Simulation summary

Formula & Symmetry & Functional & Result \\
\hline
K2TeF6 & P31c & r²SCAN shifted to the HSE06 gap & n∞ 1.55; clamped-ion dielectric permittivity ε(∞) 2.40; refractive index at 589 nm 1.57; optical birefringence (λ → ∞) 0.072; refractive-index anisotropy at 589 nm 0.078; constringence 44 \\
tetragonal intermetallic BaMgAuSn₂ & #119 & r²SCAN & N(EF) with SOC 0.26 per eV per atom \\
Fe3RhPd2 & Cmmm & r²SCAN & real part of the dielectric function at 633 nm -1.6; imaginary part of the dielectric function at 633 nm 28 \\
CaCuP2O7 & P-1 & r²SCAN+U & Cu quadrupolar coupling constant CQ (absolute value) 95.6 MHz; highest pure quadrupole resonance frequency of copper 47.9 MHz \\